formula	system	method	remark	result
silicon interstitial in amorphous WN	largest interstitial voids as initial sites, relaxed, arithmetic mean over sites	RPBE on r2SCAN geometries	the same calculation in r2SCAN missed its lab check; a learned potential made the glass; single hops understate the barrier to diffusion	min Em (single hop) 1.55 eV; solution energy at the transition state of the lowest-barrier hop (bulk Si reference) 1.71 eV
tantalum interstitial in amorphous WN	largest interstitial voids as initial sites, relaxed, arithmetic mean over sites	PBEsol on r2SCAN geometries	the same calculation in r2SCAN missed its lab check; a learned potential made the glass; other atoms move most in some hops; single hops understate the barrier to diffusion	min Em (single hop) 1.49 eV; solution energy at the transition state of the lowest-barrier hop (bulk Ta reference) -0.05 eV
sodium interstitial in amorphous Ta50C25N25	largest interstitial voids as initial sites, relaxed, arithmetic mean over sites	RPBE on r2SCAN geometries	the same calculation in r2SCAN missed its lab check; a learned potential made the glass; some hops end in hardly any well; the glass settled further at some sites; other atoms move most in some hops; single hops understate the barrier to diffusion	min Em (single hop) 1.59 eV; solution energy at the transition state of the lowest-barrier hop (bulk Na reference) 3.14 eV
iridium interstitial in amorphous W36Si14N50	largest interstitial voids as initial sites, relaxed, arithmetic mean over sites	RPBE on r2SCAN geometries	the same calculation in r2SCAN missed its lab check; a learned potential made the glass; other atoms move most in some hops; the glass settled further at some sites; single hops understate the barrier to diffusion	min Em (single hop) 1.22 eV; solution energy at the transition state of the lowest-barrier hop (bulk Ir reference) 1.91 eV